[r2SCAN+rVV10] kyanite (Al2SiO5) in P-1, Pt replacing Al (Pt_Al) (site 4 of 4), 1 of 8 replaced: substitution energy = 8.96 eV